Computed values

Crystal & Space group & Functional & Elastic modulus (E) [GPa] \\
\hline
Ni$_5$OF$_8$ & #2 & r²SCAN+U & 115 \\
Gd$_8$V$_7$O$_{24}$ & #2 & DFT-r2SCAN & 214 \\
Nb$_{15}$TcC$_{16}$ & #229 & DFT-r2SCAN & 511 \\
V2OF8 & Cc & r²SCAN+U+rVV10 & 40 \\
CsSc2W6Si6N18 & C2/m & DFT-r2SCAN & 113 \\
Sc$_{15}$VRu$_8$OsPt$_7$ & #8 & DFT-r2SCAN & 187 \\
CuZn14Ga3Al6TaV7N32 & P1 & DFT-r2SCAN & 208 \\
Pt$_{10}$As$_3$Te$_{17}$ & #2 & DFT-r2SCAN & 72 \\